We ran r2SCAN on the zinc cobalt indium selenide ZnCo2InSe4 (space group P-42m, #111) and found that its largest atomic magnetic moment is 2.10 μ_B, its saturation magnetization is 0.00 T, its spin polarization ratio at the Fermi energy (absolute value) is 0.0 % and its lowest energy among non-FM spin configurations, referenced to FM is -31 meV per magnetic atom.

We ran r2SCAN on the potassium iron zinc phosphide KFeZnP2 (space group Cccm, #66) and found that its net spin moment is 0.00 μB/atom.

When Cs3NiSiO5 (space group P1, #1) is calculated with r2SCAN+U, the D_calc is 4.32 g/cm3.

When the chromium tin oxide Cr2SnO6 (space group P4_2/mnm, #136) is calculated with r2SCAN, the ΔH_f is -2.01 eV/atom.

When HfNH (space group F-43m, #216) is calculated with r2SCANh, the atomic volume is 10.1 Å3/atom.

When LuAu3 (space group Pmmn) is calculated with r2SCAN, the ΔH_f is -0.74 eV/atom.

We ran r2SCAN on TaVGeC (space group P6_3mc, #186) and found that its ΔH_f is -0.52 eV/atom.

We ran r2SCAN+U on the cesium chromium vanadium fluoride CsCrVF5 (space group Imma, #74) and found that its ΔH_f is -2.93 eV/atom.

Experimentally, GaSbO4 (tetragonal, P42/mnm) has a density of 6.57 g/cm³ (powder, from lattice parameters, X-ray density). We ran r2SCAN+rVV10 on GaSbO4 (space group I41md) and found that its D_calc is 6.62 g/cm3, its energy above the lowest-energy combination of other phases is -106 meV per atom and its cohesive energy (E_coh) is 4.74 eV/atom.

We ran HSE06 on Cs2CeAt6 (space group P63mc) and found that its calculated smallest direct gap is 1.53 eV.

When Ca2MnO3 (space group C2/m) is calculated with r2SCAN+U, the atomic volume is 12.8 Å3/atom.

We ran r2SCAN on the lithium magnesium nickel antimonide LiMg4Ni2Sb3 (space group P3m1, #156) (non-spin-polarized) and found that its D_calc is 4.94 g/cm3, its cohesive energy (E_coh) is 2.83 eV/atom and its DOS(E_F) is 0.23 per eV per atom.

When the uranium molybdenum phosphide UMo13P9 (space group P-6m2, #187) is calculated with r2SCAN, the ΔH_f is -0.60 eV/atom.

We ran vdW-DF-cx on the barium lead iodide BaPb2I6 (space group P-62m, #189) and found that its calculated smallest direct gap is 1.61 eV.

We ran r2SCAN on Gd2Pd2Cd intermetallic (space group P4/mbm, #127) and found that its D_calc is 9.49 g/cm3, its cohesive energy (E_coh) is 4.23 eV/atom and its DOS(E_F) is 0.62 per eV per atom.

We ran HSEsol on sulvanite-type copper niobium sulfide and found that its ΔH_f is -0.74 eV/atom.

When Hg3ReO6 (space group P-1) is calculated with r2SCAN+rVV10, the bulk modulus B is 25 GPa.

When the zinc cobalt oxide ZnCo4O8 (space group F-43m, #216) is calculated with r2SCAN, the largest atomic magnetic moment is 0.33 μ_B, the saturation magnetization is 0.18 T, the spin polarization ratio at the Fermi energy (absolute value) is 100 % and the lowest energy among non-FM spin configurations, referenced to FM is 13 meV per magnetic atom.

We ran r2SCAN on WMo3Si8 (space group P4/mmm) and found that its ΔH_f is -0.43 eV/atom.

When NpGa6 intermetallic (space group P4/nbm, #125) is calculated with PBE, the atomic volume is 19.4 Å3/atom.

When the lithium calcium nitride LiCaN (space group P6_3/mmc, #194) is calculated with r2SCAN, the D_calc is 2.78 g/cm3, the energy above the lowest-energy combination of other phases is 79 meV per atom and the cohesive energy (E_coh) is 3.51 eV/atom.

When alpha-titanium aluminium carbide 312 is calculated with r2SCAN, the net spin moment is 0.00 μB/atom.

We ran r2SCAN on the rubidium sodium zirconium fluoride RbNaZrF6 (space group P4/nmm, #129) and found that its calculated bandgap energy is 7.62 eV.

We ran HSE06 on the actinium gallium oxide AcGaO3 (space group R-3c, #167) and found that its net spin moment is 0.00 μB/atom.

When the hafnium tantalum nitride HfTaN2 (space group P6_3/mmc, #194) is calculated with r2SCAN, the atomic volume is 11.3 Å3/atom.

We ran r2SCAN on the lanthanum cobalt arsenide LaCo2As2 (space group I4/mmm, #139) (non-spin-polarized) and found that its D_calc is 7.74 g/cm3, its cohesive energy (E_coh) is 4.53 eV/atom and its DOS(E_F) is 0.93 per eV per atom.

We ran r2SCAN on the sodium cobalt osmium oxide Na5Co2OsO8 (space group C2/m, #12) and found that its ΔH_f is -1.49 eV/atom.

When the lithium bismuth tungsten oxide LiBiW2O8 (space group P2/c, #13) is calculated with r2SCANh, the net spin moment is 0.00 μB/atom.

In experiments on VSi2 (C40, P6222), the density is 4.628 g/cm³ (X-ray). We ran r2SCAN on C40 vanadium disilicide (space group P6_222, #180) (non-spin-polarized) and found that its D_calc is 4.75 g/cm3, its cohesive energy (E_coh) is 5.13 eV/atom and its DOS(E_F) is 0.63 per eV per atom.

We ran r2SCAN on BaSrZrO4 (space group Aem2) and found that its D_calc is 5.56 g/cm3 and its cohesive energy (E_coh) is 6.36 eV/atom.

In experiments on MgSn(OH)6 (schoenfliesite, Pn-3), the density is 3.483 g/cm³ (X-ray density from cell). When MgSn(OH)6 (space group R3, #146) is calculated with r2SCAN+rVV10, the D_calc is 3.52 g/cm3 and the cohesive energy (E_coh) is 4.15 eV/atom.

When (N2O4)(Cl2) (space group P21/c) is calculated with r2SCAN+D4, the atomic volume is 17.9 Å3/atom.